At the r2SCANh level, rhombohedral Li3 N3 O1 (R3m, No. 160) shows a calculated band gap of 4.67 eV.
According to r2SCAN+U, orthorhombic F7 Fe2 Rb1 (Pmc2$_{1}$, No. 26) has a magnetization M of 0.00 μ_B/atom.
At the DFT (r2SCAN) level, hexagonal B2 Ce1 Re3 (P6/mmm, No. 191) shows a formation energy of -0.20 eV/atom.
According to DFT (r2SCAN), monoclinic soda ash (C2/m, No. 12) (without spin polarization) has a formation energy of -1.88 eV/atom. As measured, Na2CO3 (C2/m) has a formation enthalpy of -1131 kJ/mol (298 K).